DFT results

When Va_Rh⁰ (site 2 of 4) in monoclinic Sc3Rh7P4 (space group C2/m, monoclinic) (supercell of 28 atoms) is calculated with r²SCAN (remark: doubtful: the average over energy may be far from the value at the Fermi level itself, and can even change the other way), the density of states within about 0.4 eV of the Fermi energy is 0.511 states/eV per atom.
We ran HSE on orthorhombic Cd3Zn2S5 (100) (space group Imm2, orthorhombic) (4.0 Å thick film) and found that its theoretical Eg is 3.34 eV.
When orthorhombic Fe2NiTe2 (space group Ibam, orthorhombic) is calculated with r²SCAN+D3(BJ), the density of states within about 0.2 eV of the Fermi energy is 0.625 states/eV per atom, the spin polarization P close to the Fermi level is -31.76 % and the largest on-site spin moment is 3.131 Bohr magnetons.
We ran revPBE0 on monoclinic ScVP2O8 (space group C2/m, monoclinic) and found that its total magnetic moment per atom is 0.17 Bohr magnetons per atom.
When orthorhombic CuPt7Au (space group Imm2, orthorhombic) is calculated with r²SCAN, the V/N is 15.2 Å^3/atom.
We ran HSE on Zr substituting for Ta in NaBi2TaO6 (space group R3) (1 in 4) and found that its theoretical widest gap in the density of states around EF is 2.894 eV, its theoretical E_LUMO − E_HOMO is 0.928 eV, its net magnetic moment of the simulation cell (spin only) is 1 Bohr magnetons and its largest on-site spin moment is 0.167 Bohr magnetons.
We ran r²SCAN+D3(BJ) on Si_C in trigonal Nb2CSSe (space group P3m1, trigonal) (substitution level 1/7) and found that its density of states within about 0.4 eV of the Fermi energy is 0.286 states/eV per atom.
When orthorhombic HfNiGe2 (100) (space group Pmn21, orthorhombic) (7.8 Å thick film) is calculated with PET-OMAD-S (machine-learned potential), the γ_surf is 1.43 J/m².
We ran r²SCAN on a neutral Al vacancy (6-fold site) in Sr3Al11 (space group Immm) (42-atom cell) and found that its mean outward displacement of first-shell atoms from the defect site is 0.100 Å and its maximum atomic displacement in the host lattice is 0.394 Å.
We ran GGA-PBEsol on the (11-20) surface plane of hexagonal Eu (europium) (space group P63/mmc, hexagonal) (11.4 Å thick film) and found that its total magnetic moment per atom is 7.60 Bohr magnetons per atom.
When KMg3CdP3 (space group Pmm2) is calculated with HSE, the cell parameter a is 4.335 Å, the b lattice parameter is 4.353 Å, the unit cell dimension c is 10.20 Å, the density is 2.737 g/cm3, the average nearest-neighbour interatomic distance is 2.708 Å and the mean K–neighbor distance (20 nearest neighbors) is 3.995 Å.
When Au substituting for Cu (next to 3 In and 6 Y) in YCuIn (space group P31m) (1 in 9) is calculated with GGA-PBEsol, the density of states within about 0.4 eV of the Fermi energy is 0.458 states/eV per atom.
We ran MS-B86bl on Fe_Nb⁰ in cubic FeNbF6 (space group Fm-3m, cubic) (32-atom supercell, elemental reference states) (remark: doubtful: it includes the strain energy of another functional's geometry) and found that its E_f is 1.71 eV.
We ran HSE on Ag_i⁰ in orthorhombic Ag14GaSn (space group Amm2, orthorhombic) (32-atom supercell, elemental reference states) (remark: doubtful: it includes the strain energy of another functional's geometry) and found that its E_f is 2.16 eV.
We ran HSE on tetragonal MgAg2Cu (100) (space group I4/mmm, tetragonal) (8.0 Å thick film) and found that its density of states within about 0.2 eV of the Fermi energy is 0.285 states/eV per atom.
When Ge_Sb in tetragonal Y2Sb (space group I4/mmm, tetragonal) (substitution level 1/10) is calculated with HSE, the ΔE_sub is 0.71 eV.
We ran r²SCAN+D3(BJ)-ATM on a freestanding sheet of rhombohedral ZrS2 (zirconium disulfide) (space group R-3m, rhombohedral) (N = 2 layers) and found that its E_vac − E_CBM is 5.36 eV.
We ran r²SCAN on the (100) surface of Ti4CoCu3 (space group I4mm) (6.4 Å film) and found that its density of states within about 0.2 eV of the Fermi energy is 0.831 states/eV per atom.
When monoclinic Na5InS4 (001) (space group P21/m, monoclinic) (15.6 Å thick film) is calculated with PET-MAD-S 1.6 (machine-learned potential), the γ_surf is 0.36 J/m².
When trigonal IrCo10Ni3 (space group P3m1, trigonal) is calculated with SOGGA, the density of states within about 0.4 eV of the Fermi energy is 1.074 states/eV per atom, the spin polarization P close to the Fermi level is -47.84 % and the largest on-site spin moment is 1.738 Bohr magnetons.
We ran r²SCAN on monoclinic Lu3ScH4O4Se4 (space group Cm, monoclinic) and found that its V/N is 15.5 Å^3/atom.
We ran r²SCAN+rVV10 on orthorhombic Fe4Co (001) (space group Fmmm, orthorhombic) (9.9 Å thick film) and found that its theoretical Eg is 0.00 eV.
We ran GGA-PBEsol on Pt2AuGa2 (space group P4/mbm) (remark: without LO-TO splitting) and found that its ω_max(Γ) is 256 cm⁻¹.
We ran r²SCAN on In substituting for Sn (site 3 of 3) in AuCu7Sn8 (space group P2/m) (1 in 16) and found that its cell parameter a is 5.083 Å, its b lattice parameter is 8.344 Å, its unit cell dimension c is 7.207 Å, its average of the 6 shortest interatomic distances from the doping site is 2.756 Å and its relative change in volume per atom is -0.239 %.